DFT results

## reaction Mo(CH2CHCH2)Cp(CO)* → MoCp(CO)* + CH2CHCH2* on Mo(110)
harmonic transition-state theory on optB88-vdW//rev-vdW-DF2 results
remark: the same calculation in rev-vdW-DF2 missed its lab check on barriers; close to its periodic image, so may depend on the cell's size
log10 of the backward rate constant in s⁻¹ (300 °C, per site at unit coverages): 7.2

## the reaction Al(CH3)3Cl* → Al(CH3)3* + Cl* on Ru(0001)
harmonic transition-state theory on r2SCAN+rVV10//rev-vdW-DF2 results
remark: the same calculation in rev-vdW-DF2 missed its lab check on barriers; the barrier may be far too high, as the path may not begin at the reactant's lowest pose; further bonds break past the saddle
log10 of the backward rate constant in s⁻¹ (300 °C, per site at unit coverages): 0.5

## reaction O2* → 2 O* on Si-terminated hexagonal MoSi2(10-11)
harmonic transition-state theory on r2SCAN+rVV10//rev-vdW-DF2 results
remark: the same calculation in rev-vdW-DF2 missed its lab check on barriers; a lower minimum than the products' lies just after the saddle; it probably has a faster way to split
log10 of the backward rate constant in s⁻¹ (300 °C, per site at unit coverages): -24.1

## HCHO* decomposition to HCO* + H* on the Si termination of C49-TiSi2(021) in the a < c < b cell setting
harmonic transition-state theory on rev-vdW-DF2 results
remark: this method missed its lab check on barriers
log10 of the backward rate constant in s⁻¹ (300 °C, per site at unit coverages): 7.0
log10 of the reaction probability per collision from the gas (300 °C): 0.0